## Mg<sub>3</sub>Au<sub>4</sub>Al<sub>2</sub> (space group C2/m)
r2SCAN meta-GGA results
ħω_p: 7.03 eV
RMS Fermi velocity: 11.3 ×10⁵ m/s
ρ<sub>0</sub> × λ: 11.6 ×10⁻¹⁶ Ω m²
smallest intraband plasma frequency: 7.01 eV
largest principal plasma frequency: 7.07 eV
ρλ along the most favorable axis: 11.3 ×10⁻¹⁶ Ω m²

## MnIrGa (space group Pnma)
r2SCAN meta-GGA results
ħω_p: 2.32 eV
RMS Fermi velocity: 2.94 ×10⁵ m/s
ρ<sub>0</sub> × λ: 28.9 ×10⁻¹⁶ Ω m²
smallest intraband plasma frequency: 1.70 eV
largest principal plasma frequency: 3.20 eV
ρλ along the most favorable axis: 16.4 ×10⁻¹⁶ Ω m²

## Ni<sub>2</sub>RuZn (space group P4/mmm)
r2SCAN meta-GGA results
ħω_p: 5.21 eV
RMS Fermi velocity: 4.39 ×10⁵ m/s
ρ<sub>0</sub> × λ: 9.11 ×10⁻¹⁶ Ω m²
smallest intraband plasma frequency: 3.30 eV
largest principal plasma frequency: 5.94 eV
ρλ along the most favorable axis: 7.04 ×10⁻¹⁶ Ω m²

## NbMnP<sub>2</sub> (space group Pnma)
r2SCAN meta-GGA results
ħω_p: 1.28 eV
RMS Fermi velocity: 1.76 ×10⁵ m/s
ρ<sub>0</sub> × λ: 57.7 ×10⁻¹⁶ Ω m²
smallest intraband plasma frequency: 0.90 eV
largest principal plasma frequency: 1.53 eV
ρλ along the most favorable axis: 42.6 ×10⁻¹⁶ Ω m²

## ZrCr3 (space group R-3m)
r2SCAN meta-GGA results
ħω_p: 1.78 eV
RMS Fermi velocity: 1.90 ×10⁵ m/s
ρ<sub>0</sub> × λ: 32.2 ×10⁻¹⁶ Ω m²
smallest intraband plasma frequency: 1.54 eV
largest principal plasma frequency: 2.19 eV
ρλ along the most favorable axis: 22.5 ×10⁻¹⁶ Ω m²

## Ti3InO (space group Imma)
r2SCAN meta-GGA results
ħω_p: 1.76 eV
RMS Fermi velocity: 2.24 ×10⁵ m/s
ρ<sub>0</sub> × λ: 38.2 ×10⁻¹⁶ Ω m²
smallest intraband plasma frequency: 1.04 eV
largest principal plasma frequency: 2.44 eV
ρλ along the most favorable axis: 23.2 ×10⁻¹⁶ Ω m²

## HfMn<sub>8</sub>Al<sub>3</sub> (space group P3m1)
r2SCAN meta-GGA results
ħω_p: 1.19 eV
RMS Fermi velocity: 1.07 ×10⁵ m/s
ρ<sub>0</sub> × λ: 40.5 ×10⁻¹⁶ Ω m²
smallest intraband plasma frequency: 1.14 eV
largest principal plasma frequency: 1.28 eV
ρλ along the most favorable axis: 37.2 ×10⁻¹⁶ Ω m²

## La<sub>2</sub>MnPt<sub>4</sub>Ga<sub>3</sub> (space group P-4m2)
r2SCAN meta-GGA results
ħω_p: 2.64 eV
RMS Fermi velocity: 2.89 ×10⁵ m/s
ρ<sub>0</sub> × λ: 22.8 ×10⁻¹⁶ Ω m²
smallest intraband plasma frequency: 2.25 eV
largest principal plasma frequency: 2.82 eV
ρλ along the most favorable axis: 20.7 ×10⁻¹⁶ Ω m²